formula & theory & shortest interatomic distance across the interface [Å] & potential step due to the interface dipole [eV] \\
\hline
Ti$_{3}$Al(10$\bar{1}$0) deposited on BaS(100) & r2SCAN+rVV10 & 2.47 & 1.41 \\
Ta$_{2}$N(11$\bar{2}$$\bar{1}$) deposited on cubic CdS(110) & r2SCAN+rVV10 & 2.49 & -0.205 \\
Im-3m Fe(110) on F-43m BP(110), fit 2 & r2SCAN+rVV10 & 2.01 & -0.114 \\
I4/mmm WSi2(101) on F-43m AlSb(110) & r2SCAN+rVV10 & 2.50 & 0.980 \\